First-principles data

r²SCAN + SOC predicts that Na2PbTeO6 (space group Pnn2) has a spin-orbit-induced spin splitting in the valence band of 3 meV and a conduction-electron spin splitting of 0.00 meV.
r²SCAN + SOC predicts that C11H10N2O2 (space group P21) has a spin-orbit-induced spin splitting in the valence band of 0.00 meV and a conduction-electron spin splitting of 0.00 meV.